a lanthanum orthoantimonate(0 0 1) slab (C2/c) (10.2 Å film) was studied in PBEsol+D3(BJ), where its electron affinity χ equals 3.54 eV.
Within r2SCAN meta-GGA, S substituting for C in Zr2C (C2/m) (1 in 12) is found to have a unit-cell parameter a of 5.820 Å, a lattice parameter b of 3.361 Å, a lattice constant c of 5.720 Å, a mean dopant-site bond length (CN = 6) of 2.473 Å and a volumetric strain based on volume per atom of 1.205 %.
La2NiAu2 (C2/m) was studied in r2SCAN+rVV10 (remark: doubtful: it includes the strain energy of another functional's geometry), where its E_form equals -0.69 eV/atom.
Within HISS, a titanium diselenide(0 0 1) slab (Fd-3m) (12.6 Å film) (remark: doubtful: it includes the strain energy of another functional's geometry) is found to have a surface energy γ of 0.35 J/m^2.
Within HSE06 hybrid DFT, Te substituting for S in Fr2MgS2 (Ibam) (1 in 12) is found to have a substitution energy E_sub of 0.59 eV.
Substitutional zinc on the aluminum site (Zn_Al) in AlPtMo3Nb3 (R3) (1 in 4) was studied in DFT (PBEsol), where its electronic DOS in a window of about ±0.4 eV centered on the Fermi energy equals 1.061 states/eV per atom.
TiCoAl2 (R-3m) was studied in HSE06 hybrid DFT, where its net magnetic moment μ equals 0.61 μB per atom.
Within HSE06 hybrid DFT, a CoRh(1 0 0) slab (I4_1/amd) (7.2 Å film) is found to have a net magnetic moment μ of 1.66 μB per atom.
A neutral Ta vacancy (next to 1 Pd and 13 Ta) in Ta2Pd (P4/nmm) (24-atom cell) was studied in mBEEF, where its electronic DOS in a window of about ±0.4 eV centered on the Fermi energy equals 0.770 states/eV per atom.
Substitutional cadmium on the indium site (Cd_In) (site 2 of 3) in Al3In3P5As (P1) (1 in 6) was studied in DFT (PBEsol), where its computed widest gap in the density of states around EF equals 1.265 eV and its computed energy gap between occupied and unoccupied states equals 0.000 eV.
A neutral vacancy on the barium sublattice (V_Ba) (11-fold site) in barium thiosilicate (Ama2) (28-atom cell, from the pure elements) was studied in HSE06 hybrid DFT, where its energy of formation equals 7.66 eV.
The (110) surface of Cr3Si4 (I4/mmm) (10.7 Å film) was studied in r2SCAN+rVV10, where its computed energy band gap equals 0.00 eV.
Within r2SCAN+rVV10, an Ag3Co4Ir(11-20) slab (P3m1) (5.3 Å film) is found to have a vacuum work function of 4.51 eV.
Nb5C4N (R-3m) was studied in SOGGA11, where its electronic DOS in a window of about ±0.4 eV centered on the Fermi energy equals 0.394 states/eV per atom.
Within r2SCAN meta-GGA, Sb substituting for Se (site 2 of 2) in a sheet of Mo4S5Se2Te (1 in 8) (remark: doubtful) is found to have an ionization energy of 5.39 eV.
Within DFT (PBEsol), Cd substituting for Mg in MgLaPt (P4/nmm) (1 in 8) is found to have a substitution energy E_sub of -0.01 eV.
Within PET-OMat-S (machine-learned potential), Cd2Hg3STe4 (Cm) is found to have a V/N of 34.6 Å3/atom.
Sn4Cu3CoAg2Ni6 (Cm) was studied in PET-OMat-S (machine-learned potential), where its V/N equals 14.2 Å3/atom.
a Ga4Rh5Ta(1 1 0) slab (P4/mmm) (4.1 Å film) was studied in r2SCAN meta-GGA, where its vacuum work function equals 4.64 eV.
Neutral antisite bromine on the sulfur sublattice (Br_S) (3-fold site) in Bi2MnMgS4Br2 (C2/m) (30-atom cell) was studied in r2SCAN+rVV10 (remark: not the ground state), where its net μ_spin per cell equals 14 Bohr magnetons and its max. atomic spin moment ms equals 4.465 Bohr magnetons.
BeCN2 (I-42d) was studied in HSE06 hybrid DFT, where its V/N equals 9.5 Å3/atom.
Within r2SCAN meta-GGA, Pb3Se2Br2 (P-1) is found to have a V/N of 35.1 Å3/atom.
Within vdW-DF3-opt1, neutral antisite germanium on the niobium sublattice (Ge_Nb) in C40 niobium digermanide (27-atom cell) is found to have an electronic DOS in a window of about ±0.4 eV centered on the Fermi energy of 0.375 states/eV per atom.
The (11-20) surface of La2CoCuO6 (R-3) (10.9 Å film) was studied in r2SCAN+rVV10 (remark: doubtful), where its net magnetic moment μ equals 0.20 μB per atom.